Computed values

DFT-PBEsol run on MoMn3Pd12 (P4/mmm) finished: net magnetic moment = 0.85 μB per atom
DFT-r2SCAN run on VAu2 (Cmcm), +1.2% biaxial strain in the (010) plane finished: net magnetic moment = 0.00 μB per atom
DFT-PBEsol run on L12 Fe3Ga (Pm-3m), +2% axial strain in the [110] direction finished: net magnetic moment = 1.74 μB per atom
rev-vdW-DF2 run on TiV2S6 (titanium vanadium sulfide) (P-31m) finished: net magnetic moment = 0.12 μB per atom